First-principles data

1. La2Fe3 (space group #164), molybdenum-on-iron substitution (6-fold site), 1 in 18: DFT (r2SCAN) (remark: doubtful) density of electronic states g(E) within roughly 0.4 eV on either side of the Fermi level 0.980 states/eV per atom, spin polarization around the Fermi energy -22.56 %, total spin moment ms of the cell 34.2 μ_B, maximum local spin moment 2.616 μ_B
2. Tl2Se2O5 (space group #1), neutral vacancy on the thallium sublattice (5-fold site), 27-atom cell, from the pure elements: DFT (PBEsol) (remark: doubtful) formation energy 2.01 eV
3. Zr3AlO (space group #63), neutral aluminum self-interstitial, 30-atom cell: DFT-LDA density of electronic states g(E) within roughly 0.4 eV on either side of the Fermi level 0.627 states/eV per atom
4. MoCo2Al (space group P4/mmm), (110) surface, 9.5 Å film: MS1 (remark: doubtful: it includes the strain energy of another functional's geometry) surface energy γ 2.99 J m-2
5. La2ScFeO6 (space group #2), neutral vacancy on the lanthanum sublattice, 30-atom cell, from the pure elements: hybrid DFT (HSE06) (remark: not the ground state; doubtful: it includes the strain energy of another functional's geometry) formation energy 11.88 eV
6. BaGaSnH (space group #156), arsenic-on-tin substitution, 1 in 9: DFT (PBEsol) (remark: doubtful) energy of substitution -0.22 eV
7. Sr2ZnNAs (100) (space group #11), 19.5 Å film: rSCAN ionization energy 2.30 eV
8. Fe7PtNi6 (space group #123): DFT (r2SCAN) density of electronic states g(E) within roughly 0.4 eV on either side of the Fermi level 0.624 states/eV per atom, spin polarization around the Fermi energy -55.02 %, maximum local spin moment 2.938 μ_B
9. L12 zirconium trialuminide (111), 4.7 Å film: DFT (PBEsol) (remark: doubtful) density of electronic states g(E) within roughly 0.2 eV on either side of the Fermi level 0.812 states/eV per atom
10. BiAs7Se12 (space group #6): DFT (r2SCAN) (remark: doubtful) harmonic mean of the directional hole effective masses 1.146 mₑ
11. NbNi8 (100) (space group #139), 11.2 Å film: MACE-MPA-0 (machine-learned potential) surface energy γ 2.42 J m-2
12. In2Al2BAs5 (11-20) (space group #160), 6.0 Å film: hybrid DFT (HSE06) ionization energy 5.00 eV